Crystal; Symmetry; Case; Functional; Remark; Isotropic ¹⁷⁷Hf hyperfine coupling a [MHz]; Axial ¹⁷⁷Hf hyperfine coupling b (A∥ = a + 2b) [MHz]
HfO2; Pca21; N on O's site next to a vacancy of O, charge 0, spin 1/2, on the O site with 3 Hf at a mean 2.10 Å and the O site with 4 Hf at a mean 2.18 Å, about C1 symmetry, nucleus: Hf with 5 O at 2.03 to 2.24 Å and 1 N at 2.07 Å, 3.94 Å from the atom with the most spin; PBEsol on HSE06 geometries; "hardly checked against measurements for such a metal; the electron may be partly the host's own; the orbital term is left out, and may be large; the isotropic part lacks core polarization"; 37.5; 6.05